1. Ni₂IrO₄ (No. 71): r2SCAN+U bulk modulus K 151 GPa
2. ZrSe₄ (No. 4): r2SCAN+rVV10 volume 26.1 Å³ per atom
3. ZnPtS₂ (No. 131): PET-MAD, harmonic, on a structure that the potential relaxed and DFT didn't wavenumber of the lowest-lying q = 0 optical phonon computed with an ML potential (negative for an unstable mode) 59 1/cm, ω_max(Γ) (MLIP, no LO-TO splitting) 394 1/cm, minimum phonon frequency over cell-doubling q-points with a machine-learned interatomic potential (negative values denote imaginary frequencies) 25 1/cm, MLIP minimum phonon frequency ω_min (negative if imaginary, otherwise 0) 0 1/cm, MLIP maximum phonon frequency 399 1/cm, MLIP-predicted mean phonon wavenumber 223 1/cm
4. La₂Co₄Cu₅Ag (No. 65): r²SCAN volume 15.7 Å³ per atom
5. FeCoPd₂Pt₂ (No. 38): r2SCAN with spin-orbit coupling, self-consistent self-consistent r2SCAN magnetocrystalline anisotropy constant K 2.21 MJ/m³, E_MCA per magnetic atom (self-consistent r2SCAN+SOC) 0.583 meV
6. MgSn₂Sb₂ (No. 36): r2SCAN+rVV10 E_f -0.03 eV/atom
7. MgHf₃Mo (No. 143): r²SCAN volume 21.0 Å³ per atom
8. NaMoRe₂O₆ (No. 2): r²SCAN computed Eg 0.58 eV